We ran HSE06 at r²SCAN's lattice on Ca on Ga's site next to Li on Ga's site in wurtzite GaN (P63mc) (charge -2, Cs symmetry) (remark: the defect has a further local mode, which wasn't calculated; further local modes may be missing) and found that its average distance between the defect Li atom and 4 neighboring N atoms is 2.019 Å.